Simulation summary

[transition-state theory on HSE06-D3(BJ)//r2SCAN+rVV10] amorphous HfO2 with 6.7×10¹⁴ OH/cm², (cyclopentadienyl)tris(dimethylamido)hafnium adsorbed on a full inhibitor layer of 1-hexyne (bound by BuCCH + OH* → C6H9* + H2O; 5.0 per nm²), in-plane cell area 1.19 nm², pressure of the gas 10 Pa (remark: not checked against measurements; one patch of a glass that a learned potential made; with estimated vibrations): log10 θeq of the intact molecule at 250 °C, neglecting reactions = -8.2
[RPBE//r2SCAN+rVV10] TiN(111) + 1 ML O (next-layer N sites) + 1/3 ML H (on O), reaction O-H* + MoO2(acac)2 → O-MoO2(acac)* + Hacac (MoO2(acac)2 = bis(acetylacetonato)dioxomolybdenum), surface cell area 1.62 nm² (remark: not checked against measurements; other bonds change too): ΔE_rxn (separated reactants → separated products) = 0.52 eV
[r2SCAN+rVV10] W (110), bare, SiH2I2 adsorbed on a full inhibitor layer of butanethiol (bound by BuSH → C4H9S* + ½ H2; 6.1 per nm²), surface cell area 1.48 nm²: closest Si···H contact, Si of the molecule to H of an inhibitor = 3.08 Å, elevation of the precursor's Si above the highest non-hydrogen atom of the undisturbed layer = 2.6 Å, net molecular charge in the adsorbed state (Bader partitioning) = 0.02 e
[transition-state theory on ωB97M-V//r2SCAN+rVV10] Si(100)-(2×1), with one H on each dimer atom, reaction Si-H* + Ru(acac)2(CO)2 → Si-Ru(acac)(CO)2* + Hacac (Ru(acac)2(CO)2 = bis(acetylacetonato)dicarbonylruthenium), 2.36 nm² cell, gas at 10 Pa (remark: r2SCAN+rVV10 missed its lab check on sticking probabilities; the saddle may be that of another motion): log10(net TOF / s⁻¹) at 150 °C, without competing reactions = -12.8, log10(net TOF / s⁻¹) at 250 °C, without competing reactions = -10.8, log10(net TOF / s⁻¹) at 350 °C, without competing reactions = -9.3, log10(net TOF / s⁻¹) at 450 °C, without competing reactions = -8.3
[transition-state theory on ωB97M-V//r2SCAN+rVV10] amorphous SiO2 with 4.1×10¹⁴ OH/cm², reaction O-[C5H10F3Si]* + HfCl4 → O-HfCl3* + [C5H10F3Si]Cl at a full inhibitor layer of (dimethylamino)dimethyl(3,3,3-trifluoropropyl)silane (bound by SiMe2(C2H4CF3)(NMe2) + H* → SiC5H10F3* + C2H7N; 2.1 per nm²), less one molecule per cell,, in-plane cell area 1.45 nm², pressure of the gas 10 Pa (remark: not checked against measurements; one patch of a glass that a learned potential made; the slab has a lower form; with estimated vibrations): log10 of the forward rate constant from the adsorbed state (s⁻¹) at 250 °C = 1.1
[rev-vdW-DF2//r2SCAN+rVV10] Cu (111), bare, reaction Ru(C6H6)(chd) → C12H13Ru* + H* (by C-H scission; Ru(C6H6)(chd) = (benzene)(1,3-cyclohexadiene)ruthenium) at a full inhibitor layer of butanethiol (bound by BuSH → C4H9S* + ½ H2; 6.1 per nm²), surface cell area 1.48 nm² (remark: not checked against measurements; a surface atom is drawn up, over an unknown barrier; from a constrained structure, not a true saddle): saddle-point energy relative to the isolated reactants = 4.23 eV, ETS − EIS, with the adsorbed state as initial state (IS) = 4.58 eV, ΔETS = ETS(with inhibitor) − ETS(without inhibitor), best site on each surface = 3.92 eV
[transition-state theory on r2SCAN+rVV10] bare Ru(0001), reaction [C8H19O3P]* + Ru(tmm)(CO)3 → [C8H19O3P]Ru(tmm)(CO)2* + CO (Ru(tmm)(CO)3 = tricarbonyl(trimethylenemethane)ruthenium) at a full inhibitor layer of octylphosphonic acid (bound by OctPO3H2 → PC8H18O3* + ½ H2; 5.7 per nm²), 1.57 nm² cell, gas at 10 Pa (remark: not checked against measurements; a structure isn't fully relaxed; an inhibitor lifts off the surface, over an unknown barrier; from a constrained structure, not a true saddle; with estimated vibrations): Arrhenius activation energy of the surface reaction starting from the adsorbed state at 250 °C = 3.97 eV, log10 of the frequency factor for reaction of the adsorbed molecule in s⁻¹ at 250 °C = 12.5, log10 of the forward rate constant from the adsorbed state (s⁻¹) at 250 °C = -25.8, log10 of the reaction probability per impingement at T = 250 °C = -41.2
[transition-state theory on optB88-vdW//r2SCAN+rVV10] bare cubic TaN(100), distorted, tetrakis(dimethylamido)hafnium adsorbed on a full inhibitor layer of bis(dimethylamino)dimethylsilane (bound by SiMe2(NMe2)2 → SiC4H12N* + C2H6N*; 1.3 per nm²), less one molecule per cell,, 1.54 nm² cell, gas at 10 Pa (remark: not checked against measurements; its electronic state is in doubt; the ideal slab's distortion is peculiar to this cell; with estimated vibrations): log10 θeq of the intact molecule at 250 °C, neglecting reactions = 0.0